Computed values

When Ca7Ag(O2)8 (P1) is calculated with r²SCAN0 (remark: the magnetic order is undecided), the largest atomic moment is 0.42 μB and the magnetisation is 0.04 T. We ran r²SCAN+U on NdMnO4 (I4_1/amd) and found that its bulk modulus is 125 GPa.